Simulation summary

A neutral vacancy on the Ba sublattice in BaBi₂Zn (space group I4/mmm, no. 139) (Ba-rich) was studied in r2SCAN+rVV10, where its formation enthalpy equals 3.76 eV. Within r²SCAN, a (010)-oriented surface of TaON (tantalum oxide nitride) (space group C2/m, no. 12) (terminated by TaON over TaON) is found to have a filled surface-state position with respect to the VB maximum of 0.65 eV and a mean in-plane tensile surface stress of 3.0 N/m. Within r²SCAN, the GaGdZn(0001) surface (space group P6₃/mmc, no. 194) (terminated by ZnGa over Gd) is found to have an electron work function of 4.37 eV. the Ba₂CuO₆W(112) surface (space group I4/mmm, no. 139) (terminated by a half layer of O over O, from the bulk band edges) was studied in r²SCAN, where its VBM depth below vacuum equals 5.96 eV. Within r2SCAN+U, a neutral Fe vacancy in Fe2O3 (space group Ia-3) (site 8a at 0 0 0, Fe-rich) is found to have a ΔM_tot of 2 μB. Within r2SCAN+rVV10 with HSE06 band edges, V on In's site in CdIn2GeAs4 (space group I-42m) (in the growth that favours it most) is found to have a formation energy (charge +2, Fermi level at VBM) of 1.68 eV, a formation energy (charge +1, Fermi level at VBM) of 1.16 eV, a formation energy (charge 0, Fermi level at VBM) of 1.03 eV and a formation energy (charge -1, Fermi level at VBM) of 2.10 eV. Within r²SCAN, a randomly mixed alloy of Ce₀.₅La₀.₅Fe₂P₂ (space group I4/mmm, no. 139) is found to have a mean magnitude of m_s(Ce) inside atomic spheres of 0.99 μB and a mean magnitude of m_s(Fe) inside atomic spheres of 2.33 μB. Li at the Zn position in Hg₂S₃Zn (space group Cmc2₁, no. 36) was studied in DD-RSH-CAM, where its (+1/−1) CTL above the VBM equals 0.59 eV and its (+1/−1) CTL below the CBM equals 1.00 eV. A vacancy on the S sublattice in Er₃NdS₆ (space group P2₁/m, no. 11) (site 2e at 0.48 0.25 0.11) was studied in r2SCAN with HSE06 band edges (remark: further charges may be stable; 4f levels left out), where its (+2/+1) CTL above the VBM equals 1.64 eV, its (+2/+1) CTL below the CBM equals 0.16 eV, its (+1/0) CTL above the VBM equals 1.76 eV and its donor ionization energy (+1/0) equals 0.04 eV. The (100) surface of Ni2ZnGe (space group Fm-3m) (ending in half a plane of Ni over ZnGe) was studied in r²SCAN, where its electron work function equals 4.55 eV. Within r²SCAN, the Ba₂BrH₃(101̄0) surface (space group P3̄m1, no. 164) (terminated by a half layer of HBr over BaH) is found to have a surface energy γ of 0.51 J/m². A vacancy on the O sublattice in SrSnO₃ (strontium tin oxide) (space group Imma, no. 74) (site 8g at 0.25 0.04 0.25) was studied in DD-RSH-CAM (remark: further charges may be stable; The perfect crystal gains by a distortion that a defect or a carrier set off in another calculation, so it is probably unstable at 0 K, and these numbers are for the undistorted form), where its zero-phonon transition energy for hole capture by the q = +1 defect equals 3.71 eV, its structural relaxation energy after a defect of charge +1 captures a hole equals 1.04 eV, its mean phonon energy E_ph for capture of a hole by the +1 charge state equals 51 meV, its lower bound on the electron–phonon coupling strength (Huang–Rhys S) for hole capture at defect charge +1 equals 20.4, its ΔE_b (classical, nonradiative hole capture, q = +1) equals 1.71 eV and its luminescence band maximum for radiative capture of a hole by the defect with charge +1 equals 2.67 eV. Within r2SCAN+U, the (001) surface of MgFeCrO4 (space group Imma) (ending in half a plane of Mg over Cr2O4, from the bulk band edges) is found to have a VBM depth below vacuum of 4.99 eV. Within r²SCAN, a neutral Sr vacancy in SrSnS3 (space group Pnma) (Sr-rich) is found to have a formation enthalpy of 6.37 eV. the Al₃NiZr₂(011̄2) surface (space group R3̄m, no. 166) (terminated by a half layer of Zr over 2 Al and, on the other side, terminated by a half layer of Zr over NiAl) was studied in r²SCAN, where its mean surface energy γ equals 2.02 J/m² and its tensile surface stress averaged over both faces and all in-plane directions equals 1.5 N/m. Bi₂Ir (space group C2/m, no. 12) was studied in r2SCAN+rVV10, where its minimum iridium–bismuth bond distance d_min equals 2.71 angstrom. the Ba₃In₄O₉(022̄7) surface (space group R32, no. 155) (terminated by Ba₂In₂O₄ (out of Ba₃In₄O₇) over O, from the bulk band edges) was studied in HSE, where its VBM depth below vacuum equals 5.54 eV. Within r²SCAN, the Cu₂Sc₂Zn₃(001) surface (space group C2/m, no. 12) (terminated by Sc over Cu and, on the other side, terminated by Zn over Zn) is found to have a mean surface energy γ of 1.50 J/m² and a tensile surface stress averaged over both faces and all in-plane directions of 1.2 N/m. Within r²SCAN, the Cr₅KS₈(911̄) surface (space group C2/m, no. 12) (terminated by Cr5KS8 over Cr5KS8) is found to have a surface energy γ of 0.90 J/m². An In-on-Se antisite in In₂Se₄Sr (space group Fddd, no. 70) (site 32h at 0.02 0.25 0.59) was studied in r2SCAN+rVV10 with HSE06 band edges (remark: further charges may be stable), where its number of unpaired electrons in the +3 charge state equals 0.00, its number of unpaired electrons in the +1 charge state equals 0.00, its number of unpaired electrons in the 0 charge state equals 1 and its number of unpaired electrons in the -1 charge state equals 0.00. Within r2SCAN+rVV10 with HSE06 band edges, Cr at the Cd position in wurtzite cadmium(II) telluride is found to have a (+1/0) CTL above the VBM of 0.34 eV, a donor ionization energy (+1/0) of 1.27 eV, an acceptor ionization energy (0/−1) of 1.27 eV and a (0/−1) CTL below the CBM of 0.34 eV. Experiment gives CdTe (F-43m) a defect level above the valence band of 1.3 eV (for Cr, single acceptor (0/-)). Within r2SCAN+rVV10 with HSE06 band edges, N at the Se position in AgCd₂GaSe₄ (space group I4̄2m, no. 121) (in the growth that favours it most) (remark: further charges may be stable) is found to have a formation energy (charge +2, Fermi level at VBM) of 4.60 eV, a formation energy (charge +1, Fermi level at VBM) of 4.56 eV, a formation energy (charge 0, Fermi level at VBM) of 3.67 eV and a formation energy (charge -1, Fermi level at VBM) of 4.02 eV. A Sn-on-Cd antisite in cadmium tin diphosphide chalcopyrite was studied in HSE (remark: further charges may be stable), where its (+2/+1) CTL above the VBM equals 1.15 eV and its (+2/+1) CTL below the CBM equals 0.05 eV. Within r2SCAN+rVV10 with HSE06 band edges, interstitial H in Cl₂NbSe₂ (space group P1̄, no. 2) is found to have a number of unpaired electrons in the +1 charge state of 0.00, a number of unpaired electrons in the 0 charge state of 1 and a number of unpaired electrons in the -1 charge state of 0.00.